First-principles data

Q: What does r²SCAN give for Ra2SrHf3O9 in #194 (remark: without LO-TO splitting)?
A: The highest optical phonon frequency at Γ is 825 cm^-1.

Q: What does r2SCAN+rVV10 give for Ba2BN2Cl in #166 (remark: without LO-TO splitting)?
A: The highest optical phonon frequency at Γ is 1745 cm^-1.

Task: estimate the r²SCAN result for LiCdInO3 in #12 (remark: without LO-TO splitting).
Answer: highest optical phonon frequency at Γ 524 cm^-1

Task: estimate the r²SCAN result for Y2Zr3O9 in #1 (remark: without LO-TO splitting).
Answer: highest optical phonon frequency at Γ 685 cm^-1